{"compound": "B2 OsAl", "system": "r2SCAN structure", "method": "r2SCAN with spin–orbit coupling", "ballistic conductance per area (across the (001) plane) [×10¹⁵ S/m²]": 1.20, "ballistic conductance per area (across the (110) plane) [×10¹⁵ S/m²]": 1.24, "ballistic conductance per area (across the (111) plane) [×10¹⁵ S/m²]": 1.24}
{"compound": "cluster of 3 Sn atoms on adsorbate-free Si(100) in the p(2×2) buckled-dimer reconstruction", "system": "lowest heaped or upright form", "method": "r2SCAN+rVV10", "shortest Sn-Sn distance within the cluster [Å]": 2.81, "shortest distance to a surface Si atom [Å]": 2.59, "net Bader charge on the cluster [e]": 0.40, "net Hirshfeld spin moment on the cluster [μB]": 0.0, "adhesion energy against the free cluster frozen in this shape (positive if bound) [eV]": 3.72}
{"compound": "diamond-cubic germanium", "system": "monovacancy complexed with fluorine in an interstitial position, net spin 1 μB at charge 0 and 2 μB at charge -1", "method": "HISS", "remark": "the spin is unsure; such values missed their lab check", "vertical emission energy if radiative (electron capture at charge 0) [eV]": 0.48, "vertical photoionization energy (electron release from charge -1) [eV]": 0.74, "vertical emission energy if radiative (hole capture at charge -1) [eV]": 0.32, "vertical photoionization energy (hole release from charge 0) [eV]": 0.58}
{"compound": "a-Si₃N₄ with an areal density of 4.3 per nm² for NH₂ and 4.3 per nm² for NH", "system": "tricarbonyl(trimethylenemethane)ruthenium adsorbed on a full inhibitor layer of methanesulfonic acid (bound by MeSO3H + NH2* → CH3SO3* + NH3; 3.4 per nm²), less one molecule per cell,, 1.16 nm² cell, gas at 10 Pa", "method": "transition-state theory on rev-vdW-DF2//r2SCAN+rVV10", "remark": "not checked against measurements; one patch of a glass that a learned potential made; the slab has a lower form; with estimated vibrations", "log10 of the equilibrium fractional coverage by the intact molecule, ignoring reactions (250 °C)": -8.9}
{"compound": "RuSi(110) surface process RuCl₄* + SiI₃* → RuCl₃* + SiClI₃* (CsCl-type crystal, terminated by Ru and Si atoms)", "method": "optB88-vdW//rev-vdW-DF2", "remark": "this method puts whole depositions too far uphill", "reaction energy (each species adsorbed separately) [eV]": 1.16}
{"compound": "aqueous conversion of [TiO(C3H2O4)(OH)2]²⁻ (distorted square pyramidal, singlet, ligand bound by 2 carboxyl O) to [TiO(C3H2O4)(OH)2(H2O)]²⁻ (octahedral, singlet, ligand bound by 2 carboxyl O)", "system": "balanced by liquid water; ligand, in any protonation state: malonate", "method": "LC-ωPBE-D3(BJ)/SMD//B3LYP-D4 with no outer waters", "remark": "not checked against measurements", "standard Gibbs energy change at 25 °C [kJ/mol]": 22.7}
{"compound": "interstitial C at the Σ3 (111)[1-10] symmetric tilt grain boundary in CsCl-type RuAl", "system": "1.62 solute atoms per nm²", "method": "PBEsol + Landauer transport", "remark": "the same calculation in r2SCAN missed its lab check on pure metals' clean boundaries; the solute hardly binds there; the solute's site lies off the boundary plane; may not be converged", "specific resistance added to the clean boundary's [fΩ m²]": -0.030, "specific resistance [fΩ m²]": 1.47, "mean electron reflection probability [%]": 67.1, "Landauer conductance per area [×10¹⁵ S/m²]": 0.4563}
{"compound": "a-InGaZnO₄ (low density, 5.24 g/cc)", "system": "In atom (bonded to 5 O; 3.25 Å from the defect) at an O vacancy holding two H (charge 0; as two H on metals; the missing O was bonded to 2 Ga and 2 Zn; nearest metals Ga at 1.8 Å, Zn at 2.1 Å, Ga at 2.7 Å, Zn at 2.7 Å and Zn at 3.6 Å)", "method": "r²SCAN", "remark": "such values missed their lab check, which had only other elements; a learned potential made the glass; includes a lasting rearrangement of the glass", "quadrupole coupling C_Q of ¹¹⁵In [MHz]": -229, "field-gradient asymmetry η": 0.45}
{"compound": "amorphous In-Ga-Zn oxide (In:Ga:Zn = 2:1:1)", "system": "O atom (neighbours In at 2.08 Å (which has 5 O), In at 2.16 Å (6 O), In at 2.19 Å (6 O); 2.93 Å from the defect) at an O vacancy holding one H (charge -1; as H on metal; the missing O was bonded to 1 In and 2 Ga; nearest metals Ga at 1.8 Å, In at 2.1 Å, Ga at 2.7 Å, In at 3.2 Å and Zn at 3.3 Å)", "method": "r²SCAN", "remark": "not checked against measurements; a learned potential made the glass; it may ionize in a larger cell; metals trap two of the electrons, and in HSE06 such forms are almost never as stable as charge +1; includes a lasting rearrangement of the glass; without the cell's charged background, about 0.2 eV higher per unit of positive charge; with the core hole its sign may differ", "initial-state O 1s binding-energy shift (relative to its element's mean in the defect-free film) [eV]": -0.64, "initial-state O 1s binding-energy shift (relative to the same atom without the defect) [eV]": -0.82}
{"compound": "interstitial O in amorphous In-Ga-Zn oxide (In:Ga:Zn = 5:1:3)", "method": "HSE06 (relaxed in HSE06)", "remark": "a learned potential made the glass; not checked against measurements, and a related check on crystals missed", "standard deviation over sites of the transition level (0/-2) [eV]": 0.13, "standard deviation over sites of the transition level (0/-1) [eV]": 0.19, "standard deviation over sites of the transition level (-1/-2) [eV]": 0.24, "standard deviation over sites of the transition level above valence band (0/-2) [eV]": 0.16, "standard deviation over sites of the transition level above valence band (0/-1) [eV]": 0.22, "standard deviation over sites of the transition level above valence band (-1/-2) [eV]": 0.25}
{"compound": "ordered Ge₀.₂₅Si₀.₇₅", "space_group": "P4̄m2, tetragonal", "system": "germanium-site calcium, an ordered alloy", "method": "HSE", "remark": "a charge may not be stable; may be too deep; this method missed its lab check", "transition level above valence band (-1/-2) [eV]": 0.77, "transition level below conduction band (-1/-2) [eV]": 0.15}
{"compound": "B(CH₃)₃ + HCOOH → B(CH₃)₂(OCHO) + CH₄ (gas-phase protonolysis)", "method": "CCSD(T)//ωB97X-D3(BJ)", "reaction enthalpy at 298 K [kJ/mol]": -112.0}
{"compound": "NiAl", "space_group": "Pm-3m", "system": "Ti on Al's site", "method": "LAK + defect scattering theory", "remark": "not checked against measurements", "residual resistivity in the dilute limit [μΩ cm per at.%]": 5.87}
{"compound": "decomposition of surface-bound HCOOH to surface-bound COOH and H on Mo(110) with 6.2 coadsorbed O atoms per nm²", "system": "1.12 nm² cell", "method": "harmonic transition-state theory on r2SCAN+rVV10//rev-vdW-DF2", "remark": "the same calculation in rev-vdW-DF2 missed its lab check on clean surfaces' barriers; the barrier may be too high, as the path starts above the reactants' lowest state; the layer rearranges into a higher form than its reference, and a lower one may exist; any barrier to entering the layer is left out", "log10 of the reaction probability per collision from the gas (300 °C, if the layer doesn't block it)": 0.0}
{"compound": "amorphous In-Ga mixed oxide with a molar In-to-Ga ratio of 2:1", "system": "O atom (bonded to 2 In and 1 Ga; 3.58 Å from the defect) at an O vacancy holding one H (charge +1; as H on metal; the missing O was bonded to 1 In and 2 Ga; nearest metals Ga at 2.1 Å, Ga at 2.5 Å, In at 3.1 Å, Ga at 3.2 Å and Ga at 3.6 Å)", "method": "r²SCAN", "remark": "not checked against measurements; a learned potential made the glass; without the cell's charged background, about 0.2 eV higher per unit of positive charge; with the core hole its sign may differ", "initial-state O 1s binding-energy shift (relative to its element's mean in the defect-free film) [eV]": -0.45, "initial-state O 1s binding-energy shift (relative to the same atom without the defect) [eV]": 0.06}
{"compound": "silicon carbide (SiC)", "space_group": "P6₃mc, hexagonal", "system": "N on C's site at the C core of the basal 90° Shockley partial, 4H polytype, Burgers vector 1/3⟨1-100⟩, line along ⟨11-20⟩, glide plane (0001), core structure: glide set, with the double-period reconstruction, one defect per 12.3 Å of line", "method": "HSE06 on r2SCAN geometries", "remark": "the same calculation in r2SCAN missed its lab check in Si", "binding energy to the dislocation (positive if they attract, Fermi level 0.49 eV above the valence band) [eV]": 0.55, "binding energy to the dislocation (positive if they attract, Fermi level 2.91 eV above the valence band) [eV]": 2.62}
{"compound": "gas-phase reaction MoCpMe(CO)3 → MoCp(CO)3 + Me", "method": "ωB97M(2)//PBE0-D3(BJ)", "bond dissociation enthalpy at 298 K [kJ/mol]": 204.7}
{"compound": "WF6 adsorbed on hydroxylated monoclinic ZrO2(-111), with 4.5 bridging OH per nm²", "system": "coverage 0.75 per nm², intact", "method": "ωB97M-V//r2SCAN+rVV10", "remark": "not checked against measurements; a bond of the surface opens", "adsorption energy (negative if bound) [eV]": -2.94}
{"compound": "amorphous In-Ga-Zn-O (In:Ga:Zn = 3:1:2)", "system": "O atom (bonded to 2 In and 1 Ga; 2.95 Å from the defect) at interstitial H (charge -1; as H on metal; nearest metals In at 1.7 Å, Ga at 2.9 Å, In at 3.0 Å, In at 3.4 Å and In at 3.4 Å)", "method": "r²SCAN", "remark": "not checked against measurements; a learned potential made the glass; usually not the lowest form at this charge; without the cell's charged background, about 0.2 eV higher per unit of positive charge; with the core hole its sign may differ", "initial-state O 1s binding-energy shift (relative to its element's mean in the defect-free film) [eV]": 0.29, "initial-state O 1s binding-energy shift (relative to the same atom without the defect) [eV]": -0.04}
{"compound": "BH₃ on clean Cu(111)", "system": "coverage 1.14 per nm², intact", "method": "r2SCAN+rVV10", "shortest bond from adsorbate B to surface Cu [Å]": 2.11, "shortest bond from adsorbate H to surface Cu [Å]": 1.86, "largest change in B-H bond length on adsorption [Å]": 0.053}
{"compound": "wurtzite CoO(0001) with 5.7 bridging OH per nm² (a model of cobalt's native oxide)", "system": "reaction MoO2Cl2 → MoO2Cl* + Cl*, 1.40 nm² cell, gas at 10 Pa", "method": "transition-state theory on r2SCAN+rVV10", "remark": "this method missed its lab check on sticking probabilities; includes a rearrangement of the surface; other bonds change too; the product can fall back, so it assumes a further step that takes 1 s", "log10 of the net rate per site in s⁻¹, ignoring competing reactions (150 °C)": 0.5, "log10 of the net rate per site in s⁻¹, ignoring competing reactions (250 °C)": 0.5, "log10 of the net rate per site in s⁻¹, ignoring competing reactions (350 °C)": 0.5, "log10 of the net rate per site in s⁻¹, ignoring competing reactions (450 °C)": 0.5}
{"compound": "reaction Rh(acac)(cod)* → Rh(cod)* + acac* on Rh(111) precovered with 5.7 NH per nm²", "system": "1.57 nm² cell, acac: acetylacetonate, cod: 1,5-cyclooctadiene", "method": "r2SCAN+rVV10//rev-vdW-DF2", "remark": "the same calculation in rev-vdW-DF2 missed its lab check on clean surfaces' barriers; the slab's lower magnetic state isn't used", "activation barrier from the adsorbed reactant [eV]": 0.70, "energy of the transition state relative to the gas-phase reactant [eV]": -0.87}
{"compound": "gas-phase reaction [HfCl4]2 → 2 HfCl4", "method": "ωB97M(2)//PBE0-D3(BJ)", "remark": "not checked against measurements", "dissociation enthalpy at 298 K [kJ/mol]": 41.8}
{"compound": "surface reaction CH₃C(C)CH₂* + O* ⟶ CH₃C(C)CH* + OH* on the Ru(0001) slab", "method": "RPBE//rev-vdW-DF2", "activation barrier from the separately adsorbed reactants [eV]": 1.49}